Crystal; Theory; Result
Ni2B(110) on an Ir4Si5(001) substrate; r2SCAN+rVV10; "work of separation 4.72 J/m²; shortest distance across 2.18 Å; contact potential 0.448 eV"
Hf3Al3C5(0001) on a PtSb(10-10) substrate, coincidence cell 2; r2SCAN+rVV10; "work of separation 2.03 J/m²; shortest distance across 2.28 Å; contact potential -1.68 eV"
TiO2(100) [P4_2/mnm] on a TlF3(010) substrate; r2SCAN+rVV10; "work of separation 1.29 J/m²; shortest distance across 2.07 Å; interface dipole -0.295 eV"
I4/mmm In(101) on P63/mmc Re(10-10), fit 4; r2SCAN+rVV10; "work of separation 2.83 J/m²; shortest distance across 2.77 Å; contact potential -0.817 eV"
P31c Si3N4(10-10) on Pnma LaFeO3(001), fit 2; r2SCAN+rVV10; "work of separation 3.54 J/m²; shortest distance across 1.66 Å; interface dipole 3.19 eV"
InSe(0001) [P-6m2] on a BaAgP(0001) substrate; r2SCAN+rVV10; "work of separation 0.477 J/m²; shortest distance across 3.21 Å; interface dipole 2.45 eV"
TlI(001) on a SrTiO3(110) substrate; r2SCAN+rVV10; "work of separation 0.546 J/m²; shortest distance across 2.39 Å; interface dipole -0.169 eV"
AgInO2(01-12) on a TiO2(100) [P4_2/mnm] substrate; r2SCAN+rVV10; "work of separation 0.893 J/m²; shortest distance across 1.85 Å; interface dipole -1.19 eV"
Fm-3m Rb2PtCl6(111) on Fd-3m Ge(111); r2SCAN+rVV10; "work of separation 0.617 J/m²; shortest distance across 2.25 Å; interface dipole 0.213 eV"
Fm-3m Al(100) on Fm-3m Pt(100), fit 3; r2SCAN+rVV10; "work of separation 6.35 J/m²; shortest distance across 2.56 Å; contact potential -1.48 eV"
Fm-3m Xe(110) on Pnma SnS(100); r2SCAN+rVV10; "work of separation 0.145 J/m²; shortest distance across 3.95 Å; interface dipole -0.0900 eV"
Rb2TeCl6(100) on a monoclinic HfZrO4(001) [ferroelectric hafnia (100)] substrate; r2SCAN+rVV10; "work of separation 0.375 J/m²; shortest distance across 2.78 Å; interface dipole -2.20 eV"